Computed values

r²SCAN with independent particles and HSE06's gap, at 282 nm predicts that silicon(II) bromide (SiBr2) (space group Pnma) (gap: HSE06, wavelength: 282, thickness: 500) has a refractive index at 282 nm of 2.16 and a birefringence at 282 nm of 0.686.